DFT results

formula & system & functional & remark & hafnium 4f7/2 ionisation energy referred to the adsorbate-free surface's vacuum level after calibration against a single measured line [eV] \\
\hline
amorphous HfO$_{2}$ surface at a coverage of 6.7 OH per nm² & surface Hf atom (bonded to 6 O, and to N of the adsorbate; 3.3 Å below the adsorbate-free surface's top heavy atom) beside intact adsorbed NF3, adsorbate coverage of 0.84 per nm² & PBEsol ΔSCF on r²SCAN+rVV10 geometries & its lab check passed, but had no case like this; one small patch, and a learned potential made the glass; its calibration, in a metal, may not carry over; less sure for a transition metal in a compound & 20.44 \\
(101) face of alpha-cristobalite SiO$_{2}$ carrying 4.9 hydroxyls per square nanometre as single silanols & Hf atom (in C7H11HfO2; bonded to 2 O and 5 C, and to O of the surface) of the adsorbed product of the step O-Hf(MeCp)2(OMe)* + H2O → O-Hf(MeCp)(OH)(OMe)* + MeCpH (earlier: Hf(MeCp)2Me(OMe) binds at O-H and loses Me as CH4), adsorbate coverage of 0.61 per nm² & PBEsol ΔSCF on r²SCAN+rVV10 geometries & its lab check passed, but had no case like this; its calibration, in a metal, may not carry over; the product may have lower forms; less sure for a transition metal in a compound & 21.82 \\
bare β-Si3N4(0001) & Hf atom (in C9H24HfN3; bonded to 3 N, H and 2 C, and to N of the surface) of the adsorbed product of the step Hf(NEtMe)4 → Hf(NEtMe)3* + NEtMe*, coverage 0.67 per nm² & HSE06 ΔSCF on r²SCAN+rVV10 geometries & its lab check passed, but had no case like this; the surface is metastable, as it has a lower form; its calibration, in a metal, may not carry over; the product may have lower forms; less sure, as electrons probably drifted into a level that the hole pulls down; less sure for a transition metal in a compound & 22.79 \\
bare α-Al2O3(0001) & Hf atom (bonded to 4 N, and to 3 O of the surface) of intact adsorbed Hf(NEtMe)4, coverage 0.73 per nm² & r²SCAN ΔSCF on r²SCAN+rVV10 geometries & its lab check passed, but had no case like this; its calibration, in a metal, may not carry over; less sure for a transition metal in a compound & 21.94 \\
Si(100)-(2×1) with two Cl atoms per dimer, one at each end & Hf atom (in HfI3; bonded to 3 I, and to Cl of the surface) of reacted HfI4 (split into ClHfI3 (with Cl from the slab, with no bond to the surface) and I (on Si)), adsorbate coverage of 0.85 per nm² & PBEsol ΔSCF on r²SCAN+rVV10 geometries & its lab check passed, but had no case like this; its calibration, in a metal, may not carry over; other products may be lower; less sure for a transition metal in a compound & 22.17 \\